First-principles data

VAsO5 (space group P4/nmm) / r²SCAN+D3(BJ) / hole effective mass (harmonic mean over directions): 1.705 mₑ / median ħω of optical transitions: 6.178 eV
C7H3F2As (space group P21/m), 2 GPa / vdW-DF2 / hole effective mass (harmonic mean over directions): 2.278 mₑ
InGaAl2BSb5 (space group Cm) / r²SCAN (remark: doubtful: the gap is so narrow that the bands may be inverted) / hole effective mass (harmonic mean over directions): 0.103 mₑ
magnesium nickel oxide (MgNiO2) (space group Pmmm) / r²SCAN (remark: doubtful) / hole effective mass (harmonic mean over directions): 1.526 mₑ
SnGaBO4 (space group Pnma) / TASK / hole effective mass (harmonic mean over directions): 1.826 mₑ
C8H12S4 (space group P-1) / r²SCAN+D4 (remark: doubtful) / hole effective mass (harmonic mean over directions): 2.216 mₑ
Sb4TeSe3Cl4 (space group P3m1), biaxially strained by -1.6% in the (0001) plane / LDA / hole effective mass (harmonic mean over directions): 0.517 mₑ / energy relative to the unstrained structure: 3.058 meV atom⁻¹ / average in-plane stress (tensile positive): -1.133 GPa
lithium orthoantimonate (space group C2/m) / PBEsol (remark: doubtful) / hole effective mass (harmonic mean over directions): 2.350 mₑ
ordered Mg0.8Hg0.2S0.4Te0.6 (space group Cm) / WC / hole effective mass (harmonic mean over directions): 0.600 mₑ
SnPt2S3Se3 (space group P3m1) / rVV10 (remark: doubtful: the gap is so narrow that the bands may be inverted) / hole effective mass (harmonic mean over directions): 0.685 mₑ
zircon-type lanthanum vanadate / vdW-DF-cx (remark: doubtful) / hole effective mass (harmonic mean over directions): 1.516 mₑ
FePb2C6N6 (space group P-3) / rVV10 (remark: doubtful) / hole effective mass (harmonic mean over directions): 1.952 mₑ
Cd2MgSe2Te (space group P3m1) / PBEsol / hole effective mass (harmonic mean over directions): 0.267 mₑ / median ħω of optical transitions: 4.661 eV
ZrSe2O6 (space group P-3m1), biaxially strained by -3% in the (0001) plane / r²SCAN+D3(BJ) (remark: doubtful) / hole effective mass (harmonic mean over directions): 1.831 mₑ
Sn3PtS7Te (space group R3m), +3% uniaxial strain along [0001] / HLE17 / hole effective mass (harmonic mean over directions): 0.641 mₑ
C3H9ClSi (space group P21/m), biaxially strained by +3% in the (100) plane / SG4 (remark: doubtful) / hole effective mass (harmonic mean over directions): 2.511 mₑ
CdPb4SSe4 (space group I4/m), constrained to the MgPb4SSe4 lattice / PBEsol / hole effective mass (harmonic mean over directions): 0.233 mₑ
ordered Mg0.25Hg0.25Zn0.5Te (space group R3m) / r²SCAN / hole effective mass (harmonic mean over directions): 0.224 mₑ
Ca3HfTiO7 (space group I4mm), at 8 GPa / r²SCAN / hole effective mass (harmonic mean over directions): 1.320 mₑ
Sn2NbVO8F2 (space group Cm) / r²SCAN (remark: doubtful) / hole effective mass (harmonic mean over directions): 3.734 mₑ
HfS2 (space group P42/nmc) / PBEsol / hole effective mass (harmonic mean over directions): 0.349 mₑ
ordered Sc0.25In0.5Ga0.25N (space group Cmmm) / r²SCAN (remark: doubtful) / hole effective mass (harmonic mean over directions): 0.471 mₑ
Na2LiAsSe4 (space group I-4) / TASK / hole effective mass (harmonic mean over directions): 1.116 mₑ / median ħω of optical transitions: 6.514 eV
Pb3CdS4 (space group Pmm2) / MS0 / hole effective mass (harmonic mean over directions): 0.137 mₑ